Simulation summary

Formula, Symmetry, Method, μ_s (repulsion due to spin fluctuations)
NiAs-type ScTe, P63/mmc, LDA, 0.20
Cu2MgY2, No. 127, LDA, 0.27
Ir6Mg2B, No. 225, LDA, 0.11